Calculated properties

We ran r²SCAN+D3(BJ)-ATM on CaYCu₂Ga₄ (Amm2, orthorhombic) and found that its D(E) averaged from about 0.2 eV below to about 0.2 eV above EF is 0.257 states/eV per atom.
When a (010) film of LaIrAl (about 8 Å thick (on the ordered crystal's own axes), with Ga for the outermost Al) is calculated with r²SCAN, the D(E) averaged from about 0.2 eV below to about 0.2 eV above EF is 0.682 states/eV per atom.
When Sc₂Ni₂Si (C2/c, monoclinic) is calculated with AM05, the D(E) averaged from about 0.2 eV below to about 0.2 eV above EF is 0.685 states/eV per atom.
When the (110) face of Au₂GaSn₂ (Cmc2₁, orthorhombic) (8.1 Å thick layer) is calculated with PBEsol, the D(E) averaged from about 0.2 eV below to about 0.2 eV above EF is 0.395 states/eV per atom.